Computed values

Ti3Fe2Ga (space group P4/mmm) by DFT-r2SCAN → states at the Fermi level per eV per atom of its element (Ti 3d) 0.47, states at the Fermi level per eV per atom of its element (Fe 3d) 0.30, states at the Fermi level per eV per atom of its element (Ga 4s) 0.020, states at the Fermi level per eV per atom of its element (Ga 4p) 0.15
Pd5Al2Ge (space group Pbam) by DFT-r2SCAN → states at the Fermi level per eV per atom of its element (Pd 4d) 0.28, states at the Fermi level per eV per atom of its element (Al 3p) 0.42, states at the Fermi level per eV per atom of its element (Ge 4s) 0.077, states at the Fermi level per eV per atom of its element (Ge 4p) 0.30
Ba3Cu4Si2 (space group C2/m) by DFT-r2SCAN → states at the Fermi level per eV per atom of its element (Ba 5d) 0.63, states at the Fermi level per eV per atom of its element (Cu 3d) 0.088, states at the Fermi level per eV per atom of its element (Si 3p) 0.39
SrAg2 (space group P6/mmm) by DFT-r2SCAN → states at the Fermi level per eV per atom of its element (Sr 4d) 0.45, states at the Fermi level per eV per atom of its element (Ag 4d) 0.025
MnNiRhSn (space group F-43m) by DFT-r2SCAN → states at the Fermi level per eV per atom of its element (Mn 3d) 0.30, states at the Fermi level per eV per atom of its element (Ni 3d) 1.36, states at the Fermi level per eV per atom of its element (Rh 4d) 0.90, states at the Fermi level per eV per atom of its element (Sn 5s) 0.045, states at the Fermi level per eV per atom of its element (Sn 5p) 0.45
MnNiCuAl (space group F-43m) by DFT-r2SCAN → states at the Fermi level per eV per atom of its element (Mn 3d) 0.45, states at the Fermi level per eV per atom of its element (Ni 3d) 0.42, states at the Fermi level per eV per atom of its element (Cu 3d) 0.13, states at the Fermi level per eV per atom of its element (Al 3p) 0.39
Zr6Ga2Al (space group P-62m) by DFT-r2SCAN → states at the Fermi level per eV per atom of its element (Zr 4d) 0.83, states at the Fermi level per eV per atom of its element (Ga 4s) 0.010, states at the Fermi level per eV per atom of its element (Ga 4p) 0.19, states at the Fermi level per eV per atom of its element (Al 3p) 0.41
Tb2Re3Si5 (space group P4/mnc) by DFT-r2SCAN → states at the Fermi level per eV per atom of its element (Tb 5d) 0.36, states at the Fermi level per eV per atom of its element (Re 5d) 0.65, states at the Fermi level per eV per atom of its element (Si 3p) 0.13
Ag4Zn3Al (space group I4/mmm) by DFT-r2SCAN → states at the Fermi level per eV per atom of its element (Ag 4d) 0.039, states at the Fermi level per eV per atom of its element (Zn 3d) 0.005, states at the Fermi level per eV per atom of its element (Al 3p) 0.44
LaAuZn2Al (space group Imm2) by DFT-r2SCAN → states at the Fermi level per eV per atom of its element (La 5d) 1.10, states at the Fermi level per eV per atom of its element (La 4f) 0.095, states at the Fermi level per eV per atom of its element (Au 5d) 0.091, states at the Fermi level per eV per atom of its element (Zn 3d) 0.012, states at the Fermi level per eV per atom of its element (Al 3p) 0.55
LaAg4Zn8 (space group I4/mmm) by DFT-r2SCAN → states at the Fermi level per eV per atom of its element (La 5d) 1.81, states at the Fermi level per eV per atom of its element (La 4f) 0.12, states at the Fermi level per eV per atom of its element (Ag 4d) 0.068, states at the Fermi level per eV per atom of its element (Zn 3d) 0.008
Mg3VIr4 (space group P4/mmm) by DFT-r2SCAN → states at the Fermi level per eV per atom of its element (V 3d) 1.50, states at the Fermi level per eV per atom of its element (Ir 5d) 0.49
Pd2TiIn (space group P4/mmm) by DFT-r2SCAN → states at the Fermi level per eV per atom of its element (Pd 4d) 0.19, states at the Fermi level per eV per atom of its element (Ti 3d) 1.00, states at the Fermi level per eV per atom of its element (In 5s) 0.054, states at the Fermi level per eV per atom of its element (In 5p) 0.32
TiTaFe2 (space group P4/mmm) by DFT-r2SCAN → states at the Fermi level per eV per atom of its element (Ti 3d) 0.39, states at the Fermi level per eV per atom of its element (Ta 5d) 0.47, states at the Fermi level per eV per atom of its element (Fe 3d) 0.43
La8As3Te4Se (space group R-3m) by r2SCAN+rVV10 → states at the Fermi level per eV per atom of its element (Se 4p) 0.037
Cr2MnGeN (space group Pmm2) by DFT-r2SCAN → states at the Fermi level per eV per atom of its element (Cr 3d) 0.55, states at the Fermi level per eV per atom of its element (Mn 3d) 0.35, states at the Fermi level per eV per atom of its element (Ge 4s) 0.089, states at the Fermi level per eV per atom of its element (Ge 4p) 0.33, states at the Fermi level per eV per atom of its element (N 2p) 0.052
ScCo5Zn7 (space group Imm2) by DFT-r2SCAN → states at the Fermi level per eV per atom of its element (Sc 3d) 0.70, states at the Fermi level per eV per atom of its element (Co 3d) 0.45, states at the Fermi level per eV per atom of its element (Zn 3d) 0.008
Mn5Co6Ge (space group Immm) by DFT-r2SCAN → states at the Fermi level per eV per atom of its element (Mn 3d) 0.54, states at the Fermi level per eV per atom of its element (Co 3d) 0.51, states at the Fermi level per eV per atom of its element (Ge 4s) 0.031, states at the Fermi level per eV per atom of its element (Ge 4p) 0.12
AgTiS2 (space group R-3m) by DFT-r2SCAN → states at the Fermi level per eV per atom of its element (Ag 4d) 0.023, states at the Fermi level per eV per atom of its element (Ti 3d) 1.19, states at the Fermi level per eV per atom of its element (S 3p) 0.099
YCu5Au7 (space group Imm2) by DFT-r2SCAN → states at the Fermi level per eV per atom of its element (Y 4d) 0.57, states at the Fermi level per eV per atom of its element (Cu 3d) 0.11, states at the Fermi level per eV per atom of its element (Au 5d) 0.074
Pd6CuIn (space group P4/mmm) by DFT-r2SCAN → states at the Fermi level per eV per atom of its element (Pd 4d) 1.02, states at the Fermi level per eV per atom of its element (Cu 3d) 0.22, states at the Fermi level per eV per atom of its element (In 5s) 0.11, states at the Fermi level per eV per atom of its element (In 5p) 0.19
V3PtN (space group C2/m) by DFT-r2SCAN → states at the Fermi level per eV per atom of its element (V 3d) 1.04, states at the Fermi level per eV per atom of its element (Pt 5d) 0.38, states at the Fermi level per eV per atom of its element (N 2p) 0.051
Ba4Zn2Ga3 (space group C2/m) by DFT-r2SCAN → states at the Fermi level per eV per atom of its element (Ba 5d) 0.89, states at the Fermi level per eV per atom of its element (Zn 3d) 0.014, states at the Fermi level per eV per atom of its element (Ga 4s) 0.034, states at the Fermi level per eV per atom of its element (Ga 4p) 0.53
CaC (space group C2/m) by r2SCAN+rVV10 → states at the Fermi level per eV per atom of its element (Ca 3d) 0.54, states at the Fermi level per eV per atom of its element (C 2p) 0.20
SrMg2InSn2 (space group P-3m1) by DFT-r2SCAN → states at the Fermi level per eV per atom of its element (Sr 4d) 0.20, states at the Fermi level per eV per atom of its element (In 5s) 0.42, states at the Fermi level per eV per atom of its element (In 5p) 0.11, states at the Fermi level per eV per atom of its element (Sn 5s) 0.016, states at the Fermi level per eV per atom of its element (Sn 5p) 0.70
WCo (space group R-3m) by DFT-r2SCAN → states at the Fermi level per eV per atom of its element (W 5d) 0.58, states at the Fermi level per eV per atom of its element (Co 3d) 0.81
Ni4As3Se5 (space group R3) by DFT-r2SCAN → states at the Fermi level per eV per atom of its element (Ni 3d) 0.58, states at the Fermi level per eV per atom of its element (As 4s) 0.064, states at the Fermi level per eV per atom of its element (As 4p) 0.24, states at the Fermi level per eV per atom of its element (Se 4p) 0.27
ScMn3Pt12 (space group P4/mmm) by DFT-r2SCAN → states at the Fermi level per eV per atom of its element (Sc 3d) 0.21, states at the Fermi level per eV per atom of its element (Mn 3d) 0.20, states at the Fermi level per eV per atom of its element (Pt 5d) 0.82
Mn2ZnAl (space group P4/mmm) by DFT-r2SCAN → states at the Fermi level per eV per atom of its element (Mn 3d) 0.72, states at the Fermi level per eV per atom of its element (Zn 3d) 0.015, states at the Fermi level per eV per atom of its element (Al 3p) 0.25
Ca3Pd2Zn9 (space group Immm) by DFT-r2SCAN → states at the Fermi level per eV per atom of its element (Ca 3d) 0.57, states at the Fermi level per eV per atom of its element (Pd 4d) 0.17, states at the Fermi level per eV per atom of its element (Zn 3d) 0.007
Ti4RhCu (space group P4/mmm) by DFT-r2SCAN → states at the Fermi level per eV per atom of its element (Ti 3d) 0.46, states at the Fermi level per eV per atom of its element (Rh 4d) 0.21, states at the Fermi level per eV per atom of its element (Cu 3d) 0.094
Ba2MgFeO6 (space group Fm-3m) by r2SCAN+U → states at the Fermi level per eV per atom of its element (Ba 5d) 0.038, states at the Fermi level per eV per atom of its element (Fe 3d) 0.035, states at the Fermi level per eV per atom of its element (O 2p) 0.71